First-principles data

Task: estimate the r²SCAN+rVV10 result for Al₂InScN₄ in P-4m2, No. 115.
Answer: electron effective mass 0.29 electron masses

Q: What does DFT (r2SCAN) give for SnAu₂MgSSe₃ in Cm, No. 8?
A: The electron effective mass is 0.13 electron masses.

Q: What does hybrid DFT (HSE06) give for Ca₃S₂Se in Immm, No. 71 (remark: doubtful)?
A: The electron effective mass is 0.39 electron masses.

Task: estimate the mBJ result for KInH2F4 in I422.
Answer: electron effective mass 1.15 electron masses